First-principles data

DFT-PBEsol gives F6FePt (P-31c) (spin polarization neglected) an energy relative to the ferromagnetically initialized state of 1006 meV per Fe atom.